r2SCAN predicts that a cubic CoGeMo(311) slab [F-43m] has a γ_surf of 1.89 J m-2. PBEsol predicts that a monoclinic Ag3GaKO12Ta3(001) slab [P21/m] has a γ_surf of 0.63 J m-2. r2SCAN predicts that a tetragonal MnRu2TiV4(110) slab [P4/mmm] has a γ_surf of 2.66 J m-2. r2SCAN predicts that an orthorhombic MoN3Nb(010) slab [Cmcm] has a γ_surf of 1.64 J m-2. r2SCAN+rVV10 gives an orthorhombic In4Ni(110) slab [Cmce] (no spin) a γ_surf of 0.67 J m-2. r2SCAN predicts that a rhombohedral Cs3Sc8Se16Th3(0001) slab [R-3m] has a γ_surf of 0.29 J m-2. r2SCAN+rVV10 gives the (01-15) surface of AgTaO3 [R-3c] a γ_surf of 1.29 J m-2. r2SCAN gives an orthorhombic CoSi2Y(001) slab [Cmcm] (no spin) a γ_surf of 1.57 J m-2.